First-principles data

* In2CrTeO8 (space group Cmmm), (010) surface, 6.9 Å film: PBEsol density of states N(E) averaged over approximately E_F ± 0.2 eV 0.287 states/eV per atom, spin polarisation of the electronic states near the Fermi level 91.29 %, highest spin magnetic moment among all atomic sites 1.666 μB
* C5 Ta4 Ti1 (space group Immm): PBEsol calculated bandgap energy 0.00 eV
* ordered BaIn2.5Ga1.5 (space group C222), Cd(In) (site 2 of 4), 1 in every 15 substituted: vdW-DF2 density of states N(E) averaged over approximately E_F ± 0.4 eV 0.326 states/eV per atom
* Co2FeSi (space group Fm-3m): PBEsol+DMFT largest local d moment surviving at long times in the paramagnet 2.484 μB, largest instantaneous d-shell magnetic moment 2.697 μB
* Ge2 Ru1 W1 (space group Fm-3m), (110)-oriented surface, 8.6 Å thick film: r2SCAN+D3(BJ)-ATM calculated bandgap energy 0.00 eV
* Nb2 Pd1 (space group I4/mcm), (100)-oriented surface, 12.6 Å thick film: LDA (remark: doubtful: it includes the strain energy of another functional's geometry) specific surface energy 2.18 J/m2
* CaCO3-IIIb (space group P-1), neutral C vacancy (site 2 of 2), 40-atom cell: HSE06 calculated largest gap near E_F 5.310 eV, calculated HOMO-LUMO gap 5.310 eV
* L12 VRh3, Cr(V), 1 in every 8 substituted: PBEsol substitution energy 1.30 eV